Simulation summary

According to HSE06+SOC, the MgS1−xSex (x = 0.9375)/InxGa1−xAs (x = 0.5625) heterojunction on In0.5625Ga0.4375As(110) has a valence band discontinuity ΔEv (positive if higher in MgS0.0625Se0.9375) of -1.910 eV, a calculated energy gap of MgS0.0625Se0.9375 of 3.553 eV and a calculated energy gap of In0.5625Ga0.4375As of 0.599 eV. At the HSE06+SOC level, the InxAl1−xAs (x = 0.4375)/In0.625Ga0.375As0.8125P0.1875 heterojunction on InP(110) shows a conduction band discontinuity ΔEc (positive if higher in In0.625Ga0.375As0.8125P0.1875) of -0.548 eV, a valence band discontinuity ΔEv (positive if higher in In0.4375Al0.5625As) of -0.215 eV, a calculated energy gap of In0.4375Al0.5625As of 1.497 eV and a calculated energy gap of In0.625Ga0.375As0.8125P0.1875 of 0.733 eV. At the r²SCAN+rVV10 level, the Cu(110)/GdScO3(100) interface shows a closest atomic contact across the interface of 1.93 angstrom and a potential step due to the interface dipole of 0.96 eV. According to r²SCAN with hybrid band edges, an amorphous Tm0.6Ta0.4O1.9/GaN gate stack (remark: a learned potential made the glass; 4f levels left out) has a VBO (barrier for holes from GaN into Tm0.6Ta0.4O1.9) of 0.922 eV. At the a dielectric-dependent hybrid+SOC level, LaAl0.5In0.5O3/SrSn0.25Ti0.75O3 on LaAl0.5In0.5O3(001) shows a valence band discontinuity ΔEv (positive if higher in LaAl0.5In0.5O3) of -0.007 eV, a calculated energy gap of LaAl0.5In0.5O3 of 6.271 eV and a calculated energy gap of SrSn0.25Ti0.75O3 of 3.750 eV. According to a dielectric-dependent hybrid+SOC, the LaGaO3/CaTiO3 heterojunction on SrTiO3(001) (remark: this method failed a lab check: barrier for electrons) has a conduction band discontinuity ΔEc (positive if higher in CaTiO3) of -1.753 eV. At the r²SCAN+rVV10 level, Pb(111) on TiO2-ended BaTiO3(001) (cubic perovskite structure) shows a film–substrate separation of 2.73 angstrom. According to r2SCAN meta-GGA, a film of Nb2Se on 3C-SiC(001) has an interfacial energy per unit area (γ_int) of 2.30 J m-2. At the r2SCAN meta-GGA level, a crystalline Ti3Nb electrode on amorphous Al2O3 (remark: a learned potential made the glass; this method failed its lab check) shows an eWF of 3.811 eV. According to r²SCAN+rVV10 with HSE06 band edges, R-3m TlErS2(0001) on I-42d MgSiAs2(110) (remark: 4f levels left out) has a valence band discontinuity ΔEv (positive if higher in TlErS2) of 1.01 eV and a conduction band discontinuity ΔEc (positive if higher in TlErS2) of 1.06 eV. According to r²SCAN+rVV10, P63/mmc PtSn(10-11) on I4/mcm SrS2(001) (remark: this method failed a lab check: work of separation) has a work of separation per unit area of 1.79 J m-2. According to r²SCAN+rVV10, the Ta2GaC(0001)/4H SiC(0001)A interface (remark: this method failed a lab check: work of separation) has a work of separation per unit area of 5.44 J m-2.